Calculated properties

At the HISS level, tetragonal Ag2Au2SnSb (P4mm) shows a computed band gap of 0.00 eV.
According to DFT-PBEsol, scheelite-type BaWO4 (-1% (001) biaxial strain) has an energy relative to the unstrained cell of 1.165 meV/atom and a mean in-plane stress, positive in tension of -1.149 GPa.
According to SevenNet-l3i5 (machine-learned potential), cubic YScAgIn (F-43m) has a lowest optical phonon at the zone centre (negative if imaginary) of 35.25 cm⁻¹.
At the LAK level, tetragonal FeSi2 (uniaxial ε_[001] = +2%, ε_⊥ = 0) shows a density of states within about 0.2 eV of the Fermi level of 0.386 states/eV per atom, a mean Fermi velocity of 2.608 10⁵ m/s, an energy relative to the unstrained cell of 7.058 meV/atom and a uniaxial stress, positive in tension of 9.058 GPa.